Within r2SCAN + one-dimensional multiphonon theory with HSE06 coupling, Mg on Si's site next to Mg on Si's site in 4H-SiC [P63mc] (on the hexagonal site of Si and the quasi-cubic site of Si, net spin 2 μB at charge 0 and 3 μB at charge -1, in a metastable form at charge 0) (remark: may be a broken-symmetry spin state; the spin is unsure; near or past the s-wave limit, so it only shows fast capture; such values missed their lab check badly, and real capture can be far faster) is found to have a hole capture cross-section σp at 300 K via direct multiphonon emission, defect charge q = -1 before capture of 2.1e-13 cm².